{"compound": "SrBi2O4", "space_group": "C2/m", "system": "(100) surface", "method": "r2SCAN+U", "specific surface energy [J/m2]": 0.1}